First-principles data

- N3Na3W (Cc, No. 9): hybrid DFT (HSE06) magnetic moment 0.0 μB/atom
- Bi17InO36Sc6 (P1, No. 1): r²SCANh magnetic moment 0.0 μB/atom
- Fe2GaNi5 (Cmmm, No. 65): DFT (r2SCAN) magnetic moment 1.2 μB/atom
- TlHPO3 (P21/c): hybrid DFT (HSE06) magnetic moment 0.0 μB/atom
- hexagonal lanthanum oxysulphide: hybrid DFT (HSE06) magnetic moment 0.0 μB/atom
- ordered InAs0.75P0.25 (P-43m, No. 215): r²SCAN+rVV10 magnetic moment 0.0 μB/atom
- Ba2NbO6Tm (Fm-3m, No. 225): r²SCAN+rVV10 (remark: 4f moments left out) magnetic moment 0.0 μB/atom
- Cd8Sb15Si8Te (C2, No. 5): HSEsol (remark: the magnetic order is undecided) magnetic moment 0.0 μB/atom
- ZnInAlS4 (P21/m): r²SCAN+rVV10 magnetic moment 0.0 μB/atom
- Au2BaZn2 (I4/mmm, No. 139): r²SCAN+rVV10 magnetic moment 0.0 μB/atom
- Cd2S3Zn (Cmc21, No. 36): r²SCAN+rVV10 magnetic moment 0.0 μB/atom
- In5MoRu6 (Cmmm, No. 65): DFT (r2SCAN) magnetic moment 0.0 μB/atom